First-principles data

HSE06 on r²SCAN geometries run on Ge in P63/mmc, slip by 1/3[2-1-10] on (0001), shuffle-set slip (remark: not checked against measurements; the cell has little or no gap) finished: unstable stacking fault energy (relaxed only along the normal) = 1608 mJ/m²
DFT (r2SCAN) run on Si in Fd-3m, slip by 1/2[1-10] on (111), on the shuffle plane, hole density nh = 2×10²⁰ /cm³ (free carriers) (remark: not checked against measurements) finished: unstable stacking fault energy (also relaxed sideways) = 1751 mJ/m², fraction of the slip at the energy's maximum (also relaxed sideways) = 0.5
LDA on r²SCAN geometries run on FeAl in Pm-3m, slip by [001] on (110) (remark: not checked against measurements; the true top may lie between two points) finished: unstable stacking fault energy (also relaxed sideways) = 882 mJ/m²
LDA on r²SCAN geometries run on BeO in P63mc, slip by 1/3[-12-10] on (10-10), between atomic planes 1.55 Å apart (remark: not checked against measurements) finished: unstable stacking fault energy (relaxed only along the normal) = 2733 mJ/m²
LDA on r²SCAN geometries run on SiC in P63mc, slip by 1/3[1-100] on (0001), 6H, glide set, n-type, free-electron concentration 2×10²⁰ cm⁻³ (remark: not checked against measurements) finished: unstable stacking fault energy (relaxed only along the normal) = 3052 mJ/m², fault energy after the whole slip (relaxed only along the normal) = -8.7 mJ/m²
HSE06 on r²SCAN geometries run on ZnSe in F-43m, slip by 1/2[1-10] on (111), shuffle set, 2% biaxial compressive strain in the slip plane (remark: not checked against measurements) finished: unstable stacking fault energy (relaxed only along the normal) = 801 mJ/m²
LDA on r²SCAN geometries run on AlN in F-43m, slip by 1/2[1-10] on (111), slip between the closely spaced atomic planes (glide set) (remark: not checked against measurements) finished: unstable stacking fault energy (also relaxed sideways) = 2295 mJ/m²
DFT (r2SCAN) run on AlSb in F-43m, slip by 1/2[1-10] on (111), shuffle-set slip, in-plane biaxial strain of +2% (positive = tensile) (remark: not checked against measurements) finished: unstable stacking fault energy (relaxed only along the normal) = 1053 mJ/m², fraction of the slip at the energy's maximum (relaxed only along the normal) = 0.5, greatest restoring stress (relaxed only along the normal) = 8.05 GPa
LDA on r²SCAN geometries run on WSi2 in I4/mmm, slip by [100] on (011), interplanar spacing at the slip plane 1.00 Å, 3% tensile strain normal to the slip plane, work against the constant normal stress included (remark: not checked against measurements) finished: unstable stacking fault energy (relaxed only along the normal) = 1585 mJ/m²
DFT (r2SCAN) run on NiSi2 in Fm-3m, slip by [100] on (001), interplanar spacing at the slip plane 1.39 Å, 3% tensile strain normal to the slip plane, work against the constant normal stress included (remark: not checked against measurements) finished: unstable stacking fault energy (also relaxed sideways) = 1507 mJ/m², fraction of the slip at the energy's maximum (also relaxed sideways) = 0.38
PBEsol on r²SCAN geometries run on HfN in Fm-3m, slip by 1/2[1-10] on (111) (remark: not checked against measurements) finished: unstable stacking fault energy (also relaxed sideways) = 1562 mJ/m²
DFT (r2SCAN) run on RuAl in Pm-3m, slip by [001] on (110), normal strain of −3% across the plane (negative = compressive), σ⊥ held at the resulting value and its work included (remark: not checked against measurements; this method probably overstates the magnetism; the true top may lie between two points) finished: unstable stacking fault energy (also relaxed sideways) = 1247 mJ/m², fraction of the slip at the energy's maximum (also relaxed sideways) = 0.3